{"formula": "CsY2TlSe4", "sg": "P-6m2", "case": "(11-20)-oriented surface, 8.3 Å thick layer", "xc": "hybrid DFT (HSE06)", "electron affinity [eV]": 2.05}
{"formula": "Al4PAsSb2", "sg": "P3m1", "case": "(11-20) surface, 4.1 Å film", "xc": "DFT (PBEsol)", "electron affinity [eV]": 3.82}
{"formula": "In2ZrI6", "sg": "R-3", "case": "sheet, layer count 3", "xc": "HISS", "electron affinity [eV]": 3.95}
{"formula": "CdHg2SeO6", "sg": "P-1", "case": "(001)-oriented surface, 13.9 Å thick layer", "xc": "HSEsol", "electron affinity [eV]": 5.68}
{"formula": "SnGe2Se2Te", "sg": "Cmc21", "case": "(010) surface, 9.1 Å film", "xc": "vdW-DF2", "electron affinity [eV]": 4.07}
{"formula": "orthorhombic antiperovskite Ba3GeO", "case": "(100)-oriented surface, 7.5 Å thick layer", "xc": "DFT (r2SCAN)", "electron affinity [eV]": 1.54}
{"formula": "Ge2Si", "sg": "P-3m1", "case": "(10-10)-oriented surface, 13.7-Å-thick slab passivated with hydrogen", "xc": "hybrid DFT (HSE06)", "electron affinity [eV]": 3.38}
{"formula": "ScInAl2N4", "sg": "P3m1", "case": "(11-20)-oriented surface, 8.3 Å thick layer", "xc": "HSEsol", "electron affinity [eV]": 2.96}
{"formula": "Al2BP2As", "sg": "P3m1", "case": "(11-20)-oriented surface, 3.7 Å thick layer", "xc": "DFT (r2SCAN)", "electron affinity [eV]": 3.86}
{"formula": "Ba2YO3F", "sg": "P4/nmm", "case": "(100) surface, 8.7 Å film", "xc": "HSE12s", "electron affinity [eV]": 0.91}
{"formula": "Al3PAs2", "sg": "Cmc2_1", "case": "(100)-oriented surface, 11.9 Å thick layer", "xc": "DFT (LDA)", "electron affinity [eV]": 3.91}
{"formula": "Ag2GaBS4", "sg": "I-4", "case": "(100)-oriented surface, 5.5 Å thick layer", "xc": "hybrid DFT (HSE06)", "electron affinity [eV]": 3.33}